First-principles data

HSE06 on r²SCAN geometries predicts that an O atom (bonded to 4 Zn; 3.49 Å from the defect) at an O vacancy holding one H (charge -1; as H on metal; the missing O was bonded to 1 Ga and 3 Zn; nearest metals Zn at 1.5 Å, Ga at 1.7 Å, Zn at 2.0 Å, Zn at 2.3 Å and Ga at 3.4 Å) in amorphous phase of In-Ga-Zn-O with 1:3:6 cation stoichiometry (remark: such values missed their lab check; a learned potential made the glass; metals trap two of the electrons, and in HSE06 such forms are almost never as stable as charge +1) has a quadrupole coupling C_Q of ¹⁷O of 2.00 MHz.

r2SCAN predicts that an O atom (bonded to 3 In; 3.14 Å from the defect) at an O vacancy holding one H (charge +1; as H on metal; the missing O was bonded to 4 In; nearest metals In at 2.0 Å, In at 2.3 Å, In at 2.4 Å, In at 2.8 Å and In at 4.0 Å) in non-crystalline In$_{2}$O$_{3}$ (remark: such values missed their lab check; a learned potential made the glass) has a quadrupole coupling C_Q of ¹⁷O of 5.62 MHz and a field-gradient asymmetry η of 0.42.